formula & system & functional & remark & stable charge across the gap of amorphous In3GaZn2O8 [e] \\
\hline
vacant O site near the boundary between non-crystalline Al2O3 and non-crystalline In3GaZn2O8 & z = 0.4 Å into amorphous Al2O3, with z = 0 at interface 1 & r2SCAN & one site in one model; shallow levels aren't counted; a lower structure may be missing & 2 \\
an O vacancy near the interface of amorphous HfO2 on amorphous In3GaZn2O8 & 0.8 Å into the amorphous HfO2 from interface 1 & r2SCAN & one site in one model; shallow levels aren't counted; the defect moves or rebonds away from this site; a lower structure may be missing & 2 \\